First-principles data

Formula & Space group & Case & Functional & Result \\
\hline
MgY2Pd3 & P4/mmm & - & MACE-MPA-0 (machine-learned potential) & compression modulus 85 GPa \\
rhombohedral Cd$_{6}$S$_{5}$O & R3 & - & HSE06 & theoretical energy band gap 1.66 eV \\
hexagonal GaCoZr (10$\bar{1}$0) & P$\bar{6}$2m & 13.9 Å film & r2SCAN & electron work function 4.07 eV \\
W3S4Te2 & Cm & As substituting for Te (site 1 of 2), 1 in 6 & rVV10 & substitutional energy 0.36 eV \\